DFT results

DFT (PBEsol) run on YZrGe [P4/nmm, #129] finished: volume = 22.4 Å³ per atom
PET-OMat-S (machine-learned potential) run on CsSrH3 [Pm-3m, #221], +1% axial strain in the [001] direction finished: volume = 23.5 Å³ per atom
DFT (PBEsol) run on MnCo2InN [P4/mmm, #123], +0.8% axial strain in the [001] direction finished: volume = 11.2 Å³ per atom
DFT (PBEsol) run on Fe3N2 [I4/mmm, #139], FM state finished: volume = 8.8 Å³ per atom
DFT-LDA run on cubic Laves phase UAl2 (remark: doubtful) finished: volume = 17.7 Å³ per atom
PET-OMat-S (machine-learned potential) run on AgCrRh2 [P4/mmm, #123] finished: volume = 14.4 Å³ per atom
PET-OMAD-S+D3(BJ) (machine-learned potential) run on AlSBr [P2_1/m, #11] (remark: doubtful: it relaxed to a cell whose proportions differ from the given one's by over 8%) finished: volume = 24.1 Å³ per atom
r2SCAN+D3(BJ) run on Sb3InTe6 [R3m] finished: volume = 32.3 Å³ per atom